Computed values

formula, space group, functional, orientationally averaged effective hole mass (harmonic average) [m_0]
PbHgS2, R3m, DFT-LDA, 0.856